First-principles data

vanadium on an InGaAs$_{2}$(110) substrate by r²SCAN with HSE06 band edges (remark: this method failed a lab check: a barrier's change between two contacts on one III–V crystal; this method failed a lab check: a barrier's change between two nitrides or other such compounds on Si or Ge) -> Schottky barrier to the conduction band 0.00 eV, Schottky barrier to the valence band 0.52 eV
tetragonal zirconia(100) (distorted by relaxation)/ruthenium aluminide (110) interface by r²SCAN+rVV10 (remark: this method missed its lab check) -> ion-clamped dielectric constant of the film perpendicular to its plane 5.27
F in an interstitial site at the interface between TiN(001) and the Si(001) substrate, sheet concentration of 1.35×10¹⁴ atoms/cm² by HSE (remark: an idealized interface; the same calculation in r2SCAN failed its lab check) -> electron Schottky barrier height 0.72 eV, p-type SBH 0.43 eV
amorphous Al0.7Mg0.3O1.35 on GaSb by r²SCAN with hybrid band edges (remark: a learned potential made the glass; this method failed its lab check) -> conduction-band offset (Al$_{0.7}$Mg$_{0.3}$O$_{1.35}$ minus GaSb) 2.167 eV, valence-band offset (GaSb minus Al$_{0.7}$Mg$_{0.3}$O$_{1.35}$) 4.273 eV
Pnma Cs2S(001) on P-4m2 Si3Ge(210) [diamond structure (310)] by r²SCAN+rVV10 with HSE06 band edges -> valence-band offset (Cs$_{2}$S minus Si$_{3}$Ge) -1.20 eV, conduction-band offset (Cs$_{2}$S minus Si$_{3}$Ge) 1.19 eV
ruthenium diantimonide (101)/scandium oxide (100) interface by r²SCAN+rVV10 -> interfacial work of separation 1.17 J/m², shortest interatomic distance across the interface 2.10 angstrom, interfacial dipole shift 1.82 eV
CaGeN$_{2}$(101)/thallium iodide (010) interface by r²SCAN+rVV10 -> interfacial work of separation 0.86 J/m², shortest interatomic distance across the interface 2.42 angstrom, interfacial dipole shift -1.85 eV
In$_{0.1875}$Ga$_{0.8125}$P/Al$_{0.4375}$Ga$_{0.5625}$As$_{0.1875}$P$_{0.8125}$ heterojunction, coherently strained to (001)-oriented Al$_{0.125}$Ga$_{0.875}$P by HSE06 with spin–orbit coupling -> conduction-band offset (Al$_{0.4375}$Ga$_{0.5625}$As$_{0.1875}$P$_{0.8125}$ minus In$_{0.1875}$Ga$_{0.8125}$P) -0.209 eV, valence-band offset (In$_{0.1875}$Ga$_{0.8125}$P minus Al$_{0.4375}$Ga$_{0.5625}$As$_{0.1875}$P$_{0.8125}$) 0.177 eV, calculated E$_{g}$(In$_{0.1875}$Ga$_{0.8125}$P) 2.082 eV, calculated E$_{g}$(Al$_{0.4375}$Ga$_{0.5625}$As$_{0.1875}$P$_{0.8125}$) 2.050 eV
titanium trialuminide on a 4H-SiC(000$\bar{1}$) substrate by r²SCAN -> areal energy density of the interface 1.57 J/m²
Ir(111) on TeO2(101) (paratellurite structure) by r²SCAN+rVV10 (remark: this method failed its lab check) -> interfacial work of separation 1.03 J/m², adhesion work (no more than twice the surface energy of the metal) 1.03 J/m², contact angle 130 degrees
I4/mcm Mo5Si3(100) on Ia-3 Sc2O3(100) by r²SCAN+rVV10 -> shortest interatomic distance across the interface 2.02 angstrom, interfacial dipole shift 2.24 eV
Cm ScAl3N4(010) on P63/mmc Ru(10-11) by r²SCAN+rVV10 (remark: this method missed its lab check) -> ion-clamped dielectric constant of the film perpendicular to its plane 4.80
crystalline Ta$_{3}$Ni gate electrode on a-HfSiO$_{4}$, interfacial oxygen 2 nm⁻² by r²SCAN (remark: a learned potential made the glass) -> Φ$_{m}$ of the separated electrode 4.394 eV, rigid work of separation 2.426 J/m²
copper cadmium germanium selenide (001)/tungsten diselenide (0001) interface by r²SCAN+rVV10 -> interfacial work of separation 0.33 J/m², shortest interatomic distance across the interface 2.65 angstrom, interfacial dipole shift 0.35 eV
zirconium disilicide (010) on a sodium chloride (100) substrate by r²SCAN+rVV10 with HSE06 band edges (remark: this method failed a lab check: a barrier's change between two metals on one substrate) -> Schottky barrier to the conduction band 1.46 eV, Schottky barrier to the valence band 5.23 eV
Hg0.5625Mg0.4375Se0.125Te0.875/Hg0.3125Cd0.6875S0.0625Te0.9375 on CdTe(001) by HSE06 with spin–orbit coupling -> conduction-band offset (Hg$_{0.3125}$Cd$_{0.6875}$S$_{0.0625}$Te$_{0.9375}$ minus Hg$_{0.5625}$Mg$_{0.4375}$Se$_{0.125}$Te$_{0.875}$) -0.098 eV, valence-band offset (Hg$_{0.5625}$Mg$_{0.4375}$Se$_{0.125}$Te$_{0.875}$ minus Hg$_{0.3125}$Cd$_{0.6875}$S$_{0.0625}$Te$_{0.9375}$) -0.132 eV, calculated E$_{g}$(Hg$_{0.5625}$Mg$_{0.4375}$Se$_{0.125}$Te$_{0.875}$) 0.858 eV, calculated E$_{g}$(Hg$_{0.3125}$Cd$_{0.6875}$S$_{0.0625}$Te$_{0.9375}$) 0.629 eV
copper germanium selenide (010)/strontium titanate (110) interface by r²SCAN+rVV10 -> interfacial work of separation 1.06 J/m², shortest interatomic distance across the interface 1.83 angstrom, interfacial dipole shift 1.03 eV
hafnium disilicide (021)/In$_{4}$Sn$_{3}$O$_{12}$(001) interface by r²SCAN+rVV10 (remark: this method failed a lab check: work of separation) -> interfacial work of separation 2.12 J/m²
Fm-3m PbTe(100) on P42/mmc PtS(101) by r²SCAN+rVV10 -> interfacial work of separation 0.83 J/m², shortest interatomic distance across the interface 2.68 angstrom, interfacial dipole shift -0.95 eV
scandium phosphate (100)/silicon(111) stack by r²SCAN+rVV10 with HSE06 band edges -> valence-band offset (ScPO$_{4}$ minus Si) -4.89 eV, conduction-band offset (ScPO$_{4}$ minus Si) 0.70 eV
S in place of Si at the interface of GaP on Si(001), 0.84×10¹⁴ per cm² by r²SCAN -> interfacial segregation energy (Si bulk reference) -0.30 eV
interface between copper(001) and TiO2-ended barium titanate (001) by r²SCAN+rVV10 -> interface spacing 2.02 angstrom
Ba$_{0.5}$Sr$_{0.5}$HfO$_{3}$/lead metastannate heterojunction, coherently strained to (001)-oriented PbHf$_{0.75}$Sn$_{0.25}$O$_{3}$ by a dielectric-dependent hybrid with spin–orbit coupling -> valence-band offset (Ba$_{0.5}$Sr$_{0.5}$HfO$_{3}$ minus PbSnO$_{3}$) -0.807 eV, calculated E$_{g}$(Ba$_{0.5}$Sr$_{0.5}$HfO$_{3}$) 5.969 eV, calculated E$_{g}$(PbSnO$_{3}$) 3.046 eV
ML tin disulfide/Ta$_{2}$Se interface by r²SCAN+rVV10 with HSE06 band edges (remark: this method failed a lab check: a barrier's change between two contacts, against spectra) -> Schottky barrier to the conduction band 0.209 eV, Schottky barrier to the valence band 2.255 eV